Compound, Symmetry, System, Theory, Remark, Result
Sc2S2Se(1 0 0) surface, Immm, 14.9 Å film, DFT-HSE06, -, surface energy σ 1.01 J m⁻²
MgCd2HgTe4(11-20) surface, R3m, 9.2 Å film, DFT-r2SCAN, -, ionization potential 5.54 eV
Na3InP2, P2_1/c, "Sn(In) (site 1 of 2), 1 in 8", DFT (LDA), doubtful: it includes the strain energy of another functional's geometry, substitutional energy 0.66 eV
Zn4SiGe3O12, R3, -, DFT-HSE06, -, volumetric mass density 6.321 g cm⁻³; average nearest-neighbor distance 1.867 angstrom; unit-cell parameter a 4.968 angstrom; length of lattice vector c 25.79 angstrom; average distance d_avg from Ge to the 6 nearest atoms 1.903 angstrom; average distance d_avg from Si to the 6 nearest atoms 1.816 angstrom
ScZrRuFe, F-43m, "(110) surface, 6.7 Å film", MACE-MPA-0 (machine-learned potential), -, surface energy σ 1.76 J m⁻²
CoNi2Ir, P4/mmm, -, DFT-r2SCAN, doubtful: the cell and its end members may not have kept one structure, excess enthalpy over a mechanical mixture of Pm-3m CoIr3 and Pm-3m CoNi3 -62.50 meV atom⁻¹
Hf3Zr2S6Se4, P3m1, "Vac(Hf)^{×} (next to 6 Se), 45-atom cell", SCAN+rVV10, "doubtful: the moment doesn't fit the electron count, so bands are partly filled on this k-mesh", cell spin magnetic moment 3.028 μB; maximum local spin moment 0.335 μB
Sn3PtS7Te, R3m, -, DFT-PBEsol, -, ΔH_f -0.38 eV per atom
FeCo6Ga3, P21/m, -, DFT-PBEsol, -, bulk modulus B 203 GPa
TaNbIn, I4mm, "(100) surface, 3.5 Å film", N12, -, work function 3.32 eV
SrMg2Zn2(1 0 0) surface, I4/mmm, 6.6 Å film, HSEsol, doubtful: it includes the strain energy of another functional's geometry, surface energy σ 0.79 J m⁻²
Sc3FeC3, Cmcm, -, DFT-r2SCAN, -, density of states N(E) averaged over approximately E_F ± 0.4 eV 0.478 states/eV per atom; spin polarisation near the Fermi level -0.70 %; maximum local spin moment 1.295 μB
La2FePdO6, R-3, "Fe(La)^{×}, 30-atom cell", DFT-HSE06, not the ground state, density of states N(E) averaged over approximately E_F ± 0.4 eV 0.088 states/eV per atom; spin polarisation near the Fermi level -98.07 %; cell spin magnetic moment 17 μB; maximum local spin moment 4.097 μB
Nb9Pd25Au2, C2, far pair, DFT-PBEsol, -, density of states N(E) averaged over approximately E_F ± 0.4 eV 0.512 states/eV per atom
Sc4SiGeO10, I-4m2, -, MACE-MPA-0 (machine-learned potential), -, bulk modulus B 153 GPa
GeSiCSn(0 1 0) surface, Pmm2, 5.6 Å film, DFT-HSE06, -, calculated bandgap energy 0.00 eV